First-principles data

At the PBEsol level, Ga3AlO6 (space group Cm) (+1.2% strain applied along the [100] axis) shows an elastic strain energy of 0.622 meV/atom and a σ (uniaxial, tension positive) of 1.840 GPa.
According to TPSS, K4ZnP2 (space group C222_1) (remark: doubtful) has a harmonic average of the effective mass of holes over crystal directions of 4.195 m_e.
According to PBE, Hf3SnO8 (space group I-42m) has a volume per atom of 11.5 Å^3/atom.
According to PBE, HfWO5 (space group I4mm) has a volume per atom of 19.7 Å^3/atom.
At the PBE level, ScVGe4 (space group F222) (-1% biaxial strain in the (010) plane) shows a lattice constant a of 5.046 angstrom, a unit cell dimension b of 8.759 angstrom, a cell length c of 8.840 angstrom, a calculated density of 6.569 g/cm³, an average nearest-neighbor distance of 2.646 angstrom and a shortest bond length from V to its first coordination sphere of 2.649 angstrom.
At the r²SCAN level, Ga2ScAlO6 (space group R3) (R3 chemical order, 100% hetero-pairs) (remark: doubtful: it includes the strain energy of another functional's geometry) shows an energy per atom referenced to the R3-ordered phase with 75% unlike pairs of 4.250 meV/atom.
At the LDA level, YGa6InN8 (space group C2/m) (at 12 GPa) shows a DOS within ~0.4 eV of EF of 0.044 states/eV per atom.
At the PBE+D3 level, PbSnO2 (space group P4mm) (-2% strain applied along the [001] axis) shows a frequency of the lowest Γ-point optical mode (negative values denote imaginary frequencies) of 95.53 cm^-1.
At the WC level, InAlO3 (space group C2/m) shows an electron effective mass m* of 0.28 m_e.
According to SevenNet-l3i5 (machine-learned potential), Mg2CdZnO4 (space group P4/mmm) (+1.5% biaxial strain parallel to (001)) (remark: without LO-TO splitting) has a maximum zone-center phonon frequency (no LO-TO splitting) of 555 cm^-1.
At the EAM (force field) level, Fe6CoPt5 (space group P4/mmm) shows a frequency of the lowest Γ-point optical mode (negative values denote imaginary frequencies) of 64.61 cm^-1.
According to r²SCAN, AuNi2 (space group I4/mmm) has a DOS within ~0.2 eV of EF of 0.935 states/eV per atom, an average Fermi velocity of 3.256 10⁵ m/s, a spin polarization around the Fermi energy of -66.07 % and a largest single-site spin moment (m_max) of 0.710 Bohr magnetons.